NiO6Sr2Te (Fm-3m)
functional: r2SCAN+U
principal EFG component Vzz at the Sr site: -0.023 ×10²¹ V/m²
ηQ(Sr): 0.00
magnitude of the Sr quadrupole coupling constant: 0.171 MHz
highest pure quadrupole resonance frequency of strontium: 0.028 MHz
principal EFG component Vzz at the Ni site: -0.085 ×10²¹ V/m²
ηQ(Ni): 0.00

La3Hg2 (I4/mmm)
functional: DFT-r2SCAN
real part of the relative permittivity at 633 nm: -9.3
imaginary permittivity ε″ at 633 nm: 24

MgPPd (P21/m)
functional: DFT-r2SCAN
NN Pd–P separation: 2.41 Å
NN Mg–P separation: 2.59 Å

Ge2Ni8Pt (Immm)
functional: DFT-r2SCAN
mean net atomic charge of Ni from Bader analysis: 0.05 e
mean net atomic charge of Pt from Bader analysis: -0.67 e
mean net atomic charge of Ge from Bader analysis: 0.15 e

BaCuS3Y (P21/m)
functional: DFT-r2SCAN
average electron effective mass: 0.57 m₀

AuPdY (I4mm)
functional: DFT-r2SCAN
shear modulus: 35.8 GPa
Young's modulus E: 96.8 GPa
Poisson ratio: 0.35
D_calc: 10.8 g/cm³
K: 107 GPa
Ranganathan–Ostoja-Starzewski anisotropy index: 0.78

CoPtSi4 (P4/mmm)
functional: DFT-r2SCAN
plasma frequency: 5.06 eV
r.m.s. Fermi speed: 8.25 ×10⁵ m/s
electrical resistivity times electron MFP: 16.7 ×10⁻¹⁶ Ω m²
lowest plasma frequency ωp: 4.47 eV
ωp,max: 5.33 eV
ρ × λ (best axis): 15.7 ×10⁻¹⁶ Ω m²

Fe6CN2 (C2/m)
functional: DFT-r2SCAN
net magnetic moment μ: 0.58 μ_B/atom

AsGe2S3Sc6 (C2/m)
functional: DFT-r2SCAN
second-order elastic constant C44: 78.4 GPa
second-order elastic constant C55: 53.8 GPa
second-order elastic constant C66: 53.0 GPa
second-order elastic constant C15: 11.6 GPa
second-order elastic constant C25: -5.6 GPa
second-order elastic constant C35: -6.5 GPa

In2Pd6Sb (P-62m)
functional: DFT-r2SCAN
electronic density of states at the Fermi level N(EF): 0.34 per eV per atom

HfO4Sn (I41/a), Sn-119 Moessbauer spectrometry
functional: DFT-r2SCAN
Sn isomer shift relative to CaSnO3 or SnO2: 0.33 mm/s
ΔEQ(Sn): -0.98 mm/s
principal EFG component Vzz at the Sn site: 11.8 ×10²¹ V/m²
ηQ(Sn): 0.00

Bi2RuO5 (P21/c)
functional: DFT-r2SCAN
cohesive energy: 4.29 eV/atom
D_calc: 8.44 g/cm³
heat of formation with spin-orbit effects included: -1.046 eV/atom